- tetragonal BiAuMg2 in P4/mmm: r2SCAN N(E_F) 0.31 per eV per atom
- orthorhombic Rh5W3 in Amm2: r2SCAN N(E_F) 0.80 per eV per atom
- HfNi2Zn3 in P6/mmm: r2SCAN N(E_F) 0.69 per eV per atom
- TaAu3 in P-6m2: r2SCAN N(E_F) 0.43 per eV per atom
- trigonal YCa in P3m1: r2SCAN N(E_F) 0.59 per eV per atom
- trigonal Hf2LaBa3O9 in P-3m1: r2SCAN N(E_F) 0.61 per eV per atom
- monoclinic Rh3BaP2 in C2/m: r2SCAN N(E_F) 0.49 per eV per atom
- orthorhombic ThP7 (thorium heptaphosphide) in P2_12_12_1: r2SCAN N(E_F) 0.11 per eV per atom
- orthorhombic In7SrK2 in Cmcm: r2SCAN N(E_F) 0.24 per eV per atom
- hexagonal NiFe in P-6m2: r2SCAN N(E_F) 0.65 per eV per atom
- LaAgZn3 in Cmcm: r2SCAN N(E_F) 0.76 per eV per atom
- SrCaSnN in Cmcm: r2SCAN N(E_F) 0.15 per eV per atom